DFT results

Within r²SCAN, Pd3Tl [P63/mmc, #194] is found to have a formation enthalpy of -0.22 eV/atom.

Within r²SCAN, RuWO4 [P21, #4] is found to have a formation enthalpy of -1.78 eV/atom.